Ti3TaNb2GeSi2 (space group Amm2) by HISS+SOC -> V/N 15.7 Å³/atom
Co2Ni (space group I4/mmm) by MEAM (force field) -> V/N 11.0 Å³/atom
Ba2Cu3AgO4 (space group C2/m) by PBEsol+D3(BJ) -> V/N 16.0 Å³/atom
TaAu4 (space group I4/m) by HISS+SOC -> V/N 17.0 Å³/atom
Rh4AlGa3Ge2 (space group Cm) by PBEsol -> V/N 15.4 Å³/atom
HfZrSSe3 (space group Cm) by PET-MAD-S 1.6+D3(BJ) (machine-learned potential) -> V/N 24.7 Å³/atom
SrIr2O6 (space group P-31m) by MACE-MPA-0 (machine-learned potential) -> V/N 14.6 Å³/atom
CoPdAu2Sn4 (space group C2/m) by r2SCAN -> V/N 20.3 Å³/atom
MgCu2SiSTe3 (space group Cm) by PET-OMAD-S+D3(BJ) (machine-learned potential) -> V/N 23.8 Å³/atom
HfZrSbAs (space group P-3m1) by PBEsol -> V/N 21.4 Å³/atom
Sn2Ge6Se3STe4 (space group Pm) by PBEsol -> V/N 24.9 Å³/atom
Fe3Co2NiGe3 (space group Amm2) by r²SCAN+rVV10 -> V/N 12.3 Å³/atom